Computed values

1. BiLi6Sb in No. 123: DFT-LDA computed band gap 0.38 eV
2. hexagonal vanadium disilicide: r2SCAN meta-GGA ρ 4.747 g cm⁻³, mean nearest-neighbour distance 2.472 Å, cell length a 4.532 Å, c lattice constant 6.321 Å, avg. NN distance at the V site (10 neighbors) 2.565 Å [experimental value: density 4.7 g/cm³ (hexagonal), a = 4.56, c = 6.36 Å (C40)]
3. KRbS in No. 216: TASK (remark: doubtful) reciprocal of the direction-averaged inverse hole effective mass 3.864 m_0
4. Ag3Co4Si4 in No. 217: HSE06 hybrid DFT (remark: doubtful: it includes the strain energy of another functional's geometry) E_f 0.11 eV atom⁻¹
5. Mg2Zn3STe4 in R3m: HSE06 hybrid DFT computed smallest direct gap 2.128 eV
6. Nb3S8Ta in No. 12: HSE06+D3(BJ) density of states within about 0.4 eV of the Fermi energy 0.388 states/eV per atom, G_VRH 49.56 GPa, polycrystalline Young's modulus (Hill) 116.7 GPa, Voigt-Reuss-Hill Poisson ratio ν_VRH 0.177
7. CsLiGeF6 in P312, -1.5% biaxial strain in the (0001) plane: HISS computed smallest direct gap 9.712 eV, elastic strain energy 1.309 meV per atom, direction-averaged in-plane stress σ_ip (positive for tension) -0.848 GPa
8. NbS4W in No. 12: r²SCAN+rVV10 density of states within about 0.2 eV of the Fermi energy 0.498 states/eV per atom